Within LAK on r2SCAN geometries, hexagonal SiC (4H, P6₃mc) with 1.0×10²¹ N atoms/cm³ occupying 2.08% of the C positions (charge-neutral periodic doping, quasicubic site bonded to 4 silicon atoms, cell fixed to the undoped r2SCAN lattice, dopant site symmetry 3m, no spin-orbit interaction) (remark: not checked against measurements; another form is close in energy, and other methods may prefer it) is found to have an E_F − E_CBM of 0.343 eV.
In2O3 (Ia-3) with H on 4.17% of the O sites (1.9×10²¹ cm⁻³) (periodic array of neutral dopants, at the undoped r2SCAN lattice, no spin-orbit coupling) was studied in HSE06 on r2SCAN geometries (remark: not checked against measurements; the Fermi level is uncertain), where its E_F − E_CBM equals 1.283 eV.
Within TASK on r2SCAN geometries, Si3Ge (space group P-4m2) in which As replaces 2.08% of the Ge atoms (2.5×10²⁰ cm⁻³) (ordered alloy phase, periodic dopants in the neutral charge state, undoped r2SCAN lattice vectors, spin-orbit effects omitted) (remark: not checked against measurements) is found to have an ε_F − ε_c for rigid undoped-host bands at matched electron concentration of 0.297 eV and a g(E_F) of the undoped host in the rigid-band model at equal electron concentration of 2.2e+21 per eV per cm³.
InGaZnO4 (space group R3m) doped with 3.1×10²¹ cm⁻³ Lu on 25% of the Zn sites (gallium and zinc occupying different crystal layers, neutral dopant superlattice, r2SCAN cell parameters of the undoped host, SOC excluded) was studied in r²SCAN (remark: not checked against measurements), where its E_F relative to the CB edge (undoped host, equal number of excess electrons, jellium countercharge) equals 1.997 eV.
Within r²SCAN, 4H-SiC (P63mc) at a substitutional Sb doping level of 3.8×10²⁰/cm³ (0.781% of Si lattice sites) (ordered array of neutral impurities on hexagonal (h) sites, 4 nearest-neighbor C, pure host's r2SCAN lattice, local symmetry 3m, spin-orbit coupling neglected) (remark: not checked against measurements; another form is close in energy, and other methods may prefer it) is found to have an ε_F − ε_c for rigid undoped-host bands at matched electron concentration of 0.212 eV and a g(E_F) of the undoped host in the rigid-band model at equal electron concentration of 4e+21 per eV per cm³.
InGaZnO4:Hf (R3m) at a doping concentration of 7.7×10²⁰ cm⁻³ (6.25% of Zn replaced) (gallium and zinc occupying different crystal layers, neutral dopant superlattice, r2SCAN cell parameters of the undoped host, SOC excluded) was studied in r²SCAN (remark: not checked against measurements), where its ε_F − ε_c for rigid undoped-host bands at matched electron concentration equals 1.415 eV and its g(E_F) of the undoped host in the rigid-band model at equal electron concentration equals 2.2e+21 per eV per cm³.
InGaZnO4 (space group R3m) doped with 1.4×10²¹ cm⁻³ Al on 11.1% of the Zn sites (gallium and zinc occupying different crystal layers, neutral dopant superlattice, r2SCAN cell parameters of the undoped host, SOC excluded) was studied in TASK on r2SCAN geometries (remark: not checked against measurements), where its E_F − E_CBM equals 1.244 eV.
β-Ga2O3 (C2/m) with substitutional Si_Ga at a concentration of 1.6×10²¹ cm⁻³ (4.17% of Ga sites) (ordered neutral dopants, site CN = 4 (O neighbors), undoped-host lattice (r2SCAN), site sym. m, w/o SOC) was studied in HSE06 on r2SCAN geometries (remark: not checked against measurements), where its ε_F − ε_c for rigid undoped-host bands at matched electron concentration equals 1.371 eV and its g(E_F) of the undoped host in the rigid-band model at equal electron concentration equals 2.2e+21 per eV per cm³.
β-Ga2O3 (C2/m) containing Cl_O defects at 9.5×10²⁰ cm⁻³ (1.67% of all O sites) (periodic array of neutral dopants, site beside 3 Ga (1 of them tetrahedral), at the undoped r2SCAN lattice, no spin-orbit coupling) was studied in TASK on r2SCAN geometries (remark: not checked against measurements), where its E_F relative to the CB edge (undoped host, equal number of excess electrons, jellium countercharge) equals 0.976 eV.
Within TASK on r2SCAN geometries, InAs (F-43m) with Te on 3.7% of the As sites (6.6×10²⁰ cm⁻³) (periodic array of neutral dopants, at the undoped r2SCAN+rVV10 lattice, no spin-orbit coupling) (remark: not checked against measurements) is found to have an ε_F − ε_c for rigid undoped-host bands at matched electron concentration of 1.285 eV and a g(E_F) of the undoped host in the rigid-band model at equal electron concentration of 3.5e+21 per eV per cm³.
Within HSE06 on r2SCAN geometries, 3C-SiC (F-43m) with N on 6.25% of the C sites (3.0×10²¹ cm⁻³) (periodic array of neutral dopants, at the undoped r2SCAN lattice, no spin-orbit coupling) (remark: not checked against measurements; the Fermi level is uncertain) is found to have an E_F − E_CBM of 0.992 eV.
hexagonal SiC (4H, P6₃mc) with 3.0×10²¹ P atoms/cm³ occupying 6.25% of the Si positions (charge-neutral periodic doping, quasicubic site bonded to 4 carbon atoms, cell fixed to the undoped r2SCAN lattice, dopant site symmetry 3m, no spin-orbit interaction) was studied in r²SCAN (remark: not checked against measurements; another form is close in energy, and other methods may prefer it; the Fermi level is uncertain), where its E_F − E_CBM equals 0.409 eV.
GaN:Te (P63mc, [Te] = 1.2×10²¹ cm⁻³, 2.78% of N sites) (periodic charge-neutral doping, pristine r2SCAN lattice constants, SOC not included) was studied in TASK on r2SCAN geometries (remark: not checked against measurements), where its E_F − E_CBM equals 1.265 eV.
Within r²SCAN, 3C-SiC (F-43m) with P on 3.12% of the Si sites (1.5×10²¹ cm⁻³) (periodic array of neutral dopants, at the undoped r2SCAN lattice, no spin-orbit coupling) (remark: not checked against measurements) is found to have an E_F relative to the CB edge (undoped host, equal number of excess electrons, jellium countercharge) of 0.644 eV.
GaAs (F-43m) with Te on 3.12% of the As sites (6.9×10²⁰ cm⁻³) (periodic array of neutral dopants, at the undoped r2SCAN lattice, no spin-orbit coupling) was studied in HSE06 on r2SCAN geometries (remark: not checked against measurements; the sampled k-points may miss some valleys), where its E_F relative to the CB edge (undoped host, equal number of excess electrons, jellium countercharge) equals 0.732 eV.
In2O3 (Ia-3) at a substitutional Ti doping level of 1.9×10²¹/cm³ (6.25% of In positions) (neutral dopants periodically arranged on sites of symmetry 2 with 6-fold oxygen coordination, undoped lattice constants from r2SCAN, SOC omitted) was studied in r²SCAN (remark: not checked against measurements; another form is close in energy, and other methods may prefer it), where its E_F relative to the CB edge (undoped host, equal number of excess electrons, jellium countercharge) equals 1.702 eV.
Within LAK on r2SCAN geometries, the Ia-3 phase of In2O3 with hafnium incorporated at 3.12% of its indium sites (9.5×10²⁰ dopants per cm³) (neutral dopants periodically arranged on sites of symmetry 2 with 6-fold oxygen coordination, undoped lattice constants from r2SCAN, SOC omitted) (remark: not checked against measurements; another form is close in energy, and other methods may prefer it) is found to have an E_F − E_CBM of 1.137 eV.
Within TASK on r2SCAN geometries, GaAs (F-43m) with Si on 6.25% of the Ga sites (1.4×10²¹ cm⁻³) (periodic array of neutral dopants, at the undoped r2SCAN lattice, no spin-orbit coupling) (remark: not checked against measurements; the sampled k-points may miss some valleys) is found to have an E_F relative to the CB edge (undoped host, equal number of excess electrons, jellium countercharge) of 0.802 eV.
Within TASK on r2SCAN geometries, SnO2 (P42/mnm) with Ta on 4.17% of the Sn sites (1.1×10²¹ cm⁻³) (periodic array of neutral dopants, at the undoped r2SCAN lattice, no spin-orbit coupling) (remark: not checked against measurements) is found to have an E_F relative to the CB edge (undoped host, equal number of excess electrons, jellium countercharge) of 1.215 eV.
Si3Ge (P-4m2) with As on 4.17% of the Si sites (1.5×10²¹ cm⁻³) (ordered alloy, periodic array of neutral dopants, site beside 2 Si and 2 Ge, at the undoped r2SCAN lattice, site symmetry mm2, no spin-orbit coupling) was studied in LAK on r2SCAN geometries (remark: not checked against measurements; another form is close in energy, and other methods may prefer it), where its ε_F − ε_c for rigid undoped-host bands at matched electron concentration equals 0.499 eV and its g(E_F) of the undoped host in the rigid-band model at equal electron concentration equals 7.3e+21 per eV per cm³.
Within r²SCAN, ZnO:Br (P63mc, [Br] = 1.2×10²¹ cm⁻³, 2.78% of O sites) (periodic charge-neutral doping, pristine r2SCAN lattice constants, SOC not included) (remark: not checked against measurements) is found to have an E_F relative to the CB edge (undoped host, equal number of excess electrons, jellium countercharge) of 1.222 eV.
Sb-doped 3C-SiC (F-43m) with 3.12% of the Si sites substituted (1.5×10²¹ cm⁻³) (periodic charge-neutral doping, pristine r2SCAN lattice constants, SOC not included) was studied in LAK on r2SCAN geometries (remark: not checked against measurements), where its E_F relative to the CB edge (undoped host, equal number of excess electrons, jellium countercharge) equals 0.631 eV.
Within TASK on r2SCAN geometries, the F-43m SiGe host with antimony incorporated at 0.926% of the silicon lattice positions (2.2×10²⁰ cm⁻³) (ordered alloy phase, periodic dopants in the neutral charge state, undoped r2SCAN lattice vectors, spin-orbit effects omitted) (remark: not checked against measurements) is found to have an E_F − E_CBM of 0.103 eV.
the F-43m InP host with tellurium incorporated at 1.56% of the phosphorus lattice positions (3.1×10²⁰ cm⁻³) (periodically repeated neutral impurity, at the pure host's r2SCAN+rVV10 lattice constants, SOC not included) was studied in LAK on r2SCAN geometries (remark: not checked against measurements; the sampled k-points may miss some valleys), where its E_F − E_CBM equals 0.720 eV.